Simulation summary

PBE gives rhombohedral CaHf2SnO6 [R-3, No. 148] a ΔH_f of -2.92 eV per atom.

r2SCAN predicts that triclinic PbSn2F6 [P-1, No. 2] has a ΔH_f of -2.44 eV per atom.